{"formula": "GaIrTa", "sg": "No. 189", "xc": "r²SCAN", "Drude plasma frequency [eV]": 3.19, "v_F,rms [×10⁵ m/s]": 4.17, "interconnect figure of merit ρλ [×10⁻¹⁶ Ω m²]": 21.2, "lowest free-carrier plasma energy [eV]": 2.28, "largest principal plasma frequency [eV]": 4.49, "ρ × λ (best axis) [×10⁻¹⁶ Ω m²]": 11.6}
{"formula": "HfZr3As4", "sg": "P3m1", "xc": "r²SCAN", "Drude plasma frequency [eV]": 2.95, "v_F,rms [×10⁵ m/s]": 4.46, "interconnect figure of merit ρλ [×10⁻¹⁶ Ω m²]": 27.6, "lowest free-carrier plasma energy [eV]": 2.25, "largest principal plasma frequency [eV]": 3.24, "ρ × λ (best axis) [×10⁻¹⁶ Ω m²]": 23.7}